formula & system & functional & remark & energy of the segregated solute minus that of the solute on a substitutional site in bulk Ru [eV] \\
\hline
Cr solute at the Σ13 (31-40)/[0001] symmetrical tilt grain boundary of hcp Ru & Ru substitutional site, 3.0 Å off the boundary plane, 1 solute/0.83 nm² & r2SCAN meta-GGA & this method missed its lab check & -0.10 \\